tetragonal FeIr4Al3 in P4/mmm, No. 123, neutral vacant Al site (Vac_Al) (site 3 of 3), supercell size: 32 atoms, reference: pure elements
functional: r2SCAN
formation energy: 2.24 eV

orthorhombic FeCoAl2 in Pmma, No. 51
functional: vdW-DF2
density of states within about 0.4 eV of the Fermi level: 0.773 states/eV per atom
spin polarisation near the Fermi level: -28.19 %
largest spin moment on one atom: 0.399 μB

monoclinic Sr2Pd2In3 (001) surface in C2/m, No. 12, t_film = 13.9 Å
functional: rMS-RPBEl
remark: doubtful: it includes the strain energy of another functional's geometry
surface energy: 0.80 J/m²

tetragonal Ti5Sb3 (101) surface in I4/mcm, No. 140, t_film = 4.8 Å
functional: MS-B86bl
work function: 4.14 eV

monoclinic Y3Sc3In2N8 in P2/m, No. 10
functional: PBEsol
hole mass (harmonic mean over directions): 0.406 m_e

monoclinic ScGaAl6N8 in Pm, No. 6, neutral vacant Al site (Vac_Al) (site 5 of 6), supercell size: 32 atoms, reference: pure elements
functional: PBEsol
formation energy: 9.39 eV

trigonal TaNb2WCo8 in P3m1, No. 156, Hf at the Nb position (Hf_Nb) (next to 12 Co, 1 Nb and 3 W), 1-in-6 replacement
functional: PBEsol
density of states within about 0.4 eV of the Fermi level: 1.471 states/eV per atom

orthorhombic ordered CdS0.25Te0.75 in Pmm2, No. 25, Al at the Cd position (Al_Cd) (next to 4 Te), 1-in-16 replacement
functional: PBEsol
substitution energy: 0.53 eV

tetragonal CoCu2 in I4/mmm, No. 139
functional: PET-OMat-S (machine-learned potential)
volume: 11.5 Å³ per atom

hexagonal LiBeAs (11-20) surface in P6_3mc, No. 186, t_film = 5.8 Å
functional: rev-vdW-DF2
calculated smallest direct gap: 0.994 eV

orthorhombic GdSI in Pmmn, No. 59
functional: rVV10
net magnetic moment: 2.33 μB per atom

tetragonal Ca4PbTe5 (100) surface in I4/mmm, No. 139, t_film = 9.0 Å
functional: HSE06
ionization potential: 4.98 eV

Y3Pt2AuZn3, (10-10) slab, with a thickness of about 13 Å
functional: HSE06
work function: 3.35 eV

Ba3Mo2O9 in R-3c
functional: GAM
remark: doubtful: it includes the strain energy of another functional's geometry
formation energy: -2.18 eV per atom

rhombohedral Sb4Se3 in R-3m, No. 166, neutral Sb self-interstitial (Sb_i), supercell size: 28 atoms, chemical potential limit: Sb-rich
functional: r2SCAN+D3(BJ)
formation energy: 2.33 eV

hexagonal CsPo in P6_3/mmc, No. 194
functional: PBEsol
calculated band gap: 0.00 eV